Ru [P63/mmc], Y on Ru's site at the I1 stacking fault on (0001)
functional: r²SCAN
remark: not checked against measurements; the reference site may not be converged
E_seg at the site nearest the fault plane, negative for binding: -0.661 eV

Ti [P63/mmc], molybdenum on a titanium site at an I2-type (0001) stacking fault
functional: PBEsol on r2SCAN geometries
remark: not checked against measurements; a lower structure may be missing
E_seg at the site nearest the fault plane, negative for binding: -0.205 eV

As in place of one N atom in the top plane of the TiN(100) surface, As relaxes off the site
functional: RPBE on rescaled rev-vdW-DF2 geometries
remark: the same calculation in rev-vdW-DF2 missed its lab check on pure metals; reference state: run without spin, though it may be magnetic
E_seg (vs. equivalent site 4.3 Å deep, negative when this site is preferred): -5.19 eV

Au [Fm-3m], In on Au's site at the top of the slip by 1/6[11-2] on (111)
functional: RPBE on r2SCAN geometries
remark: not checked against measurements
E_seg at the site nearest the fault plane, negative for binding: -0.052 eV

SiC [F-43m], P on Si's site at the coherent twin boundary on (111), a rotation twin, charge +1
functional: HSE06 on r2SCAN geometries
remark: not checked against measurements
dopant segregation energy at the site closest to the fault plane, taken from the side of the polar fault with the lower dopant energy, negative values meaning segregation is favored: 0.143 eV
dopant segregation energy at the most favorable site near the fault, taken from the side of the polar fault with the lower dopant energy, negative values meaning segregation is favored: 0.000 eV

Si [Fd-3m], Sb substituting for Si at the (111) coherent twin boundary, charge state 0, with its electron or hole retained, as under heavy doping
functional: PBEsol on rescaled r2SCAN geometries (VASP)
remark: not checked against measurements
E_seg at the site nearest the fault plane, negative for binding: -0.045 eV

BN [F-43m], Ca_B at the (111) intrinsic stacking fault, charge state -1
functional: r²SCAN
remark: not checked against measurements
dopant segregation energy at the site closest to the fault plane, taken from the side of the polar fault with the lower dopant energy, negative values meaning segregation is favored: -0.960 eV

ZnTe [F-43m], N on Te's site at the intrinsic stacking fault on (111), charge -1
functional: PBEsol on r2SCAN geometries
remark: not checked against measurements
dopant segregation energy at the site closest to the fault plane, taken from the side of the polar fault with the lower dopant energy, negative values meaning segregation is favored: 0.062 eV
dopant segregation energy at the most favorable site near the fault, taken from the side of the polar fault with the lower dopant energy, negative values meaning segregation is favored: 0.035 eV